rhombohedral ScRbO₂ (R-3m) was studied in DFT-PBEsol (remark: doubtful: the cell is unstable against strain in DFT), where its C11 equals 182.0 GPa, its C12 equals 48.75 GPa, its C13 equals 16.69 GPa, its C33 equals 293.1 GPa and its C44 equals -40.70 GPa.
Within DFT-PBEsol, RbK3SeSO6 (P3m1) (remark: doubtful: the cell is unstable against strain in DFT) is found to have a C11 of 26.61 GPa, a C12 of 43.66 GPa, a C13 of 20.33 GPa, a C33 of 33.91 GPa and a C44 of -7.87 GPa.
Within PET-OMat-S (machine-learned potential), cubic Al₂ScZn (F-43m) (remark: doubtful: the cell is unstable against strain in DFT) is found to have a C11 of 51.58 GPa, a C12 of 77.23 GPa and a C44 of 33.29 GPa.
Within MACE-MPA-0 (machine-learned potential), tetragonal YLuBiO₂ (I4mm) is found to have a C11 of 91.78 GPa, a C12 of 54.18 GPa, a C13 of 24.26 GPa, a C33 of 88.14 GPa and a C44 of -15.20 GPa.
Rb4LiH5 (R-3m) was studied in hybrid DFT (HSE06) (remark: doubtful: the cell is unstable against strain in DFT), where its C11 equals 1.71 GPa, its C12 equals 29.85 GPa, its C13 equals 7.19 GPa, its C33 equals 28.86 GPa and its C44 equals 10.16 GPa.
cubic Zn₂LaCu (F-43m) was studied in MACE-MPA-0 (machine-learned potential), where its C11 equals 86.96 GPa, its C12 equals 46.12 GPa and its C44 equals -13.75 GPa.